DD-RSH-CAM run on YAG (Al5Y3O12) (Ia-3d, No. 230), interstitial gold atom (Au_i) (remark: a lower state may be missing; spin-orbit coupling matters here, and is left out; less sure for a partly filled d or f shell; the host's gap may be too wide; this method missed its lab check) finished: transition level ε(+3/+1) measured from the VBM = 2.84 eV, transition level ε(+3/+1) measured down from the CBM = 5.24 eV, transition level ε(+1/−1) measured from the VBM = 5.88 eV, transition level ε(+1/−1) measured down from the CBM = 2.20 eV
LAK with a full core hole on r2SCAN geometries run on a-In–Ga–Zn–O with cation ratio In:Ga:Zn = 3:1:1, O atom (neighbours In at 2.09 Å (which has 6 O), In at 2.12 Å (6 O), In at 2.15 Å (6 O)), pristine, quenched model 5, 1 eV broadening, energies calibrated against the measured ZnO peak (remark: such values missed their lab check; a learned potential made the glass) finished: X-ray absorption onset E_onset at the O K edge (0.25 Mb criterion) = 531.31 eV, absorption-weighted mean photon energy ⟨E⟩ at the O K edge from 528 to 548 eV = 538.23 eV, position of the 1st of 2 absorption peaks at the O K edge = 532.9 eV, absorption peak position E_peak at the O K edge (peak 2 of 2) = 538.7 eV
one-shot HSE06 on r2SCAN+rVV10 orbitals and geometries run on unsupported (10-10)-oriented slab of 4 cation layers from the P-3m1 hexagonal polymorph of La2O3, indices based on a 3.9 × 3.9 × 6.1 Å unit cell, 2×1 supercell, coverage of 2 HF per 48 Å² on each side (remark: not checked against measurements; the bare film is only metastable; sensitive to the arrangement of H) finished: ionization energy shift with respect to the bare film (referenced to the bulk band edge, average of both faces) = 0.44 eV
LAK with a full core hole on r2SCAN geometries run on amorphous In-Ga oxide (In:Ga = 1:5), O atom (neighbours Ga at 1.88 Å (which has 5 O), Ga at 1.91 Å (5 O), Ga at 1.95 Å (5 O)), defect-free, quenched sample 2, 1 eV broadening, energy scale calibrated to ZnO's measured peak (remark: such values missed their lab check; a learned potential made the glass) finished: X-ray absorption onset E_onset at the O K edge (0.25 Mb criterion) = 532.49 eV, absorption-weighted mean photon energy ⟨E⟩ at the O K edge from 528 to 548 eV = 539.04 eV, position of the 1st of 4 absorption peaks at the O K edge = 534.1 eV, absorption peak position E_peak at the O K edge (peak 2 of 4) = 536.9 eV, position of the 3rd of 4 oxygen K-edge X-ray absorption peaks = 540.8 eV, energy position of peak 4 of 4 in the O K-edge X-ray absorption near-edge structure = 544.8 eV
r2SCAN ΔSCF on r2SCAN+rVV10 geometries run on clean silicon (111) surface with its 2×2 adatom–rest-atom reconstruction, Si atom (in C3H9Si; bonded to 3 C, and to Si of the surface) of reacted SiMe3Cl (split into C3H9Si (on Si) and Cl (on Si)), θ = 0.65 nm⁻² (remark: not checked against measurements; the real surface's full reconstruction is left out; other products may be lower) finished: Si 2p3/2 core-level shift with respect to Si bound to 3 C and Cl in gaseous trimethylchlorosilane = -2.30 eV, initial-state part of the Si 2p3/2 shift relative to Si bonded to 3 C and Cl in gaseous SiMe3Cl = -0.24 eV, final-state contribution to the Si 2p3/2 core-level shift vs. Si bonded to 3 C and Cl in gas-phase SiMe3Cl = -2.06 eV
LAK on r2SCAN geometries run on a-In–Ga–Zn–O with cation ratio In:Ga:Zn = 2:3:1, O atom (bonded to 3 In and 1 Zn; 3.75 Å from the defect) at an O vacancy with one H 6.0 Å away (charge -1; as H on metal; the missing O was bonded to 1 In and 2 Ga; the metals nearest to the vacant site are In at 2.0 Å, Zn at 2.3 Å, Ga at 2.5 Å, Ga at 3.0 Å and In at 3.1 Å) (remark: such values missed their lab check; a learned potential made the glass; it may ionize in a larger cell; metals trap two of the electrons, and in HSE06 such forms are almost never as stable as charge +1) finished: C_Q(¹⁷O) = -2.45 MHz
HISS run on interstitial-type O defect near the boundary of non-crystalline HfO2 on non-crystalline InGa3Zn2O8, a-HfO2, 0.1 Å from interface 2, bonding 1 In + 2 O (charge +2) / 2 Ga + 1 In + 1 Zn (charge -2) (remark: one site in one model; the glass itself may hold the carrier; the defect moves or rebonds away from this site; its depth differs with its charge; the same calculation in HSE06 missed its lab check) finished: trap energy ET − EV for the +2/+1 transition, with respect to the a-InGa3Zn2O8 valence band = 0.98 eV
RPBE on r2SCAN geometries run on single interstitial Zn atom in a-Ti47N33O20, seeded in the largest open-volume sites and relaxed, site-averaged (remark: not checked against measurements; a learned potential made the glass; the glass settled further at some sites) finished: incorporation energy with respect to bulk Zn = 1.57 eV